Compound, System, Functional, Remark, C_Q(¹⁷O) [MHz]
reduced-density amorphous InGaZnO4 (ρ = 5.24 g cm⁻³), "O atom (bonded to 1 In and 2 Ga at 1.87 to 2.09 Å), pristine, quenched model 3", LAK on r2SCAN geometries, such values missed their lab check; a learned potential made the glass, 4.37